Compound  Case  Method  Largest displacement of a host atom (in the cell, from all its F atoms together) [Å]  Strain energy of the host lattice (in the cell, from all its F atoms together) [eV]
F adsorbed on Ru(0001)  3 F* per cell, areal density 5.2 nm⁻², weakest-binding F at its minimum-energy site, other F* staying adsorbed  rev-vdW-DF2  0.02  0.04